Simulation summary

Task: estimate the r2SCAN meta-GGA result for Co1 Ge2 Mn2 Ru1 (P-6m2).
Answer: net magnetization 1.3 Bohr magnetons per atom

Task: estimate the AM05 result for Cr1 Hf1 N3 Nb1 (P3m1) (+2% strain along [0001], no Poisson relaxation).
Answer: net magnetization 0.4 Bohr magnetons per atom

Q: What does GGA-PBE give for Au1 Co1 Fe2 (P4/mmm) ((110)-plane biaxial strain: -4.5%, cell clamped out of plane)?
A: The net magnetization is 1.7 Bohr magnetons per atom.

Task: estimate the r2SCAN meta-GGA result for Ag1 F6 Pd1 V1 (P31c).
Answer: net magnetization 0.0 Bohr magnetons per atom

Q: What does PBE+U give for Co2 Fe1 K5 O6 (I-42d)?
A: The net magnetization is 0.1 Bohr magnetons per atom.

Q: What does GGA-PBEsol give for Fe3 Mn1 (R-3m)?
A: The net magnetization is 1.8 Bohr magnetons per atom.

Q: What does GGA-PBEsol give for Co1 Fe2 Ni1 (Fm-3m)?
A: The net magnetization is 2.0 Bohr magnetons per atom.

Task: estimate the GGA-PBE result for Nb2 O8 Ta1 Ti1 (Pm) (under biaxial strain of +3.6% in the (010) plane) (remark: doubtful).
Answer: net magnetization 0.0 Bohr magnetons per atom